Simulation summary

1. LuBiO₃ (space group C2/c), (11-1) face, O termination above BiO, from the bulk band edges: r²SCAN electron affinity 3.71 eV
2. ordered Mg₀.₅Cd₀.₅Se (space group R3m), Al on the Mg site: HSE06 transition level above valence band (+1/0) 2.27 eV, transition level below conduction band (+1/0) 0.04 eV
3. BaGa₂As₂ (space group P2₁/c), (10-1) face, Ga termination above BaGaAs₂, from the bulk band edges: HSE06 ionization energy 4.04 eV
4. ordered BeSe₀.₅S₀.₅ (space group I-42d), F on the Se site: DD-RSH-CAM transition level above valence band (+1/0) 3.44 eV, transition level below conduction band (+1/0) 0.78 eV, transition level above valence band (0/-1) 3.57 eV, transition level below conduction band (0/-1) 0.65 eV
5. ferroelectric orthorhombic HfO₂, hafnium–oxygen divacancy: PBE0 (remark: v_Hf–v_O(-4) may not be converged) transition level above valence band (-3/-4) 5.88 eV
6. anti-Ruddlesden-Popper Ca₄Sb₂O, (110) face, half a layer of Ca termination above Ca₂Sb₂O: r2SCAN+rVV10 outer atoms move out from slab middle (Ca) -0.26 Å
7. SrGaAlTe4 (space group P4/nbm), (100) surface, ending in 2 Te over SrGaAl, from the bulk band edges: r2SCAN+rVV10 electron affinity 4.48 eV
8. bixbyite In2O3 (space group Ia-3), Zn on In's site next to a vacancy of In: r²SCAN (remark: Zn_In–v_In(-4) may not be converged) metastable transition level above valence band (-3/-4) 1.88 eV
9. Sr₅In₂Bi₆ (space group Pbam), (120) face, half a layer of Sr termination above SrBi: r2SCAN+rVV10 surface energy 0.52 J/m²
10. Ba₂WO₅ (space group Pnma), (001) face, Ba termination above O, from the bulk band edges: r²SCAN electron affinity 0.72 eV
11. Ba₂SrO₃ (space group Immm), Li on the Sr site: DD-RSH-CAM transition level above valence band (+1/0) 1.28 eV, transition level below conduction band (+1/0) 3.61 eV, transition level above valence band (0/-1) 1.51 eV, transition level below conduction band (0/-1) 3.39 eV
12. Hf₂(CN₂)N₂ (space group P-3m1), Si on the N site, Wyckoff position 2c at (0, 0, 0.15), chemical potentials set by the host's decomposition phases: r2SCAN with HSE06 band edges (remark: further charges may be stable) formation energy with Fermi level in mid gap 7.20 eV
13. Sr₂ScGaS₅ (space group Cmc2₁), Zr on the Sc site: r2SCAN with HSE06 band edges (remark: further charges may be stable) transition level above valence band (+1/0) 2.27 eV, transition level below conduction band (+1/0) 0.66 eV
14. La3CuGeSe7 (space group P63), Mg on La's site: r2SCAN+rVV10 with HSE06 band edges (remark: further charges may be stable) unpaired electrons (charge 0) 1, unpaired electrons (charge -1) 0.00
15. α-Al₂O₃, F on the O site paired with Ti on the Al site: HSE06 transition level above valence band (+2/+1) 3.47 eV, transition level below conduction band (+2/+1) 4.64 eV, transition level above valence band (+1/0) 5.49 eV, transition level below conduction band (+1/0) 2.62 eV, transition level above valence band (0/-2) 7.52 eV, transition level below conduction band (0/-2) 0.58 eV
16. Y₅AlTe₄ (space group I4/m), (110) face, Te termination above Y and Te: r2SCAN+rVV10 surface energy 0.76 J/m²
17. fresnoite (Ba₂TiSi₂O₈), (100) face, O termination above Ba, from the bulk band edges: r²SCAN ionization energy 6.55 eV
18. IrAs0.75Sb2.25 (space group Im-3), random alloy: r²SCAN mean nearest neighbour distances (Ir–As) 2.52 Å, mean nearest neighbour distances (Ir–Sb) 2.62 Å, mean nearest neighbour distances (As–As) 2.75 Å, mean nearest neighbour distances (As–Sb) 2.78 Å, mean nearest neighbour distances (Sb–Sb) 2.88 Å
19. alpha-Si3N4 (space group P31c), Al on Si's site, site 6c at 0.09 0.83 0.29: HSE06 (remark: further charges may be stable) zero phonon line (electron capture at charge 0) 5.39 eV, relaxation energy (electron capture at charge 0) 0.84 eV, mean phonon energy (electron capture at charge 0) 89 meV, lower bound on the Huang Rhys factor (electron capture at charge 0) 9.5, classical barrier to nonradiative capture (electron capture at charge 0) 6.14 eV, emission peak if radiative (electron capture at charge 0) 4.55 eV
20. 2H-Au, (10-11) face, Au termination above Au: r²SCAN tensile surface stress averaged over directions 2.1 N/m
21. Ca₄HfN₄ (space group P-1), (01-1) face, Ca termination above N, from the bulk band edges: HSE06 ionization energy 2.79 eV
22. U₂W₃Si₄ (space group P2₁/c), (001) face, half a layer of W termination above U: r²SCAN surface energy 2.10 J/m²
23. beta-MgMoO₄, N on the O site, on the 4i (0.14, 0, 0.04) site: r2SCAN with HSE06 band edges emission width at 300 K (electron capture at charge 0) 0.68 eV
24. 2H-MoS₂ (space group P6₃/mmc), Co on the Mo site, defect formation energy minimized over growth conditions: r2SCAN+rVV10 with HSE06 band edges formation energy with Fermi level at valence band top (charge +1) 2.68 eV, formation energy with Fermi level at valence band top (charge 0) 2.74 eV, formation energy with Fermi level at valence band top (charge -1) 3.41 eV, formation energy with Fermi level at valence band top (charge -2) 4.41 eV, formation energy with Fermi level at valence band top (charge -3) 6.25 eV